| Crystal | Space group | Case | Theory | Remark | Result |
|---|---|---|---|---|---|
| Ga5As3S3 | Pmm2 | electrons | r2SCAN with spin–orbit coupling | - | maximum S²σ/τ at 300 K 3.8 ×10¹⁰ W/(m K² s); maximum S²σ/τ at 600 K 12 ×10¹⁰ W/(m K² s); maximum S²σ/τ at 900 K 28 ×10¹⁰ W/(m K² s) |
| ZrTi2N4 | Cmcm | - | HSE06 with spin–orbit coupling | - | intrinsic Seebeck coefficient at 300 K with DOS scattering -32 μV/K; intrinsic Seebeck coefficient at 600 K with DOS scattering -49 μV/K; intrinsic Seebeck coefficient at 900 K with DOS scattering -54 μV/K |
| enargite-type copper selenophosphate | - | electrons | r2SCAN with spin–orbit coupling | The undoped crystal's own electrons and holes change the coefficient by 10 μV/K or more up to 10¹⁸ per cm³ at 600 K and up to 10¹⁹ at 900 K, and the second set's often at heavier doping and lower temperature too. Those values hang on the gap, and on giving electrons and holes the same relaxation time. r2SCAN usually makes a gap too narrow. HSE06 gives these bands a gap of 1.02 eV | Seebeck coefficient at 300 K and a carrier concentration of 1e+18 cm⁻³ -244 μV/K; Seebeck coefficient at 300 K and a carrier concentration of 1e+19 cm⁻³ -151 μV/K; Seebeck coefficient at 300 K and a carrier concentration of 1e+20 cm⁻³ -98 μV/K; Seebeck coefficient at 300 K and a carrier concentration of 1e+21 cm⁻³ -50 μV/K |
| Sc2In4O9 | P-3c1 | holes | HSE06 with spin–orbit coupling | - | Seebeck coefficient at 300 K and a carrier concentration of 1e+18 cm⁻³ 631 μV/K; Seebeck coefficient at 300 K and a carrier concentration of 1e+19 cm⁻³ 434 μV/K; Seebeck coefficient at 300 K and a carrier concentration of 1e+20 cm⁻³ 246 μV/K; Seebeck coefficient at 300 K and a carrier concentration of 1e+21 cm⁻³ 113 μV/K |